First-principles data

We ran HSE06@PBE on MgHgS2 [R3m] (-2.4% biaxial strain in the (0001) plane) and found that its computed smallest direct gap is 1.762 eV.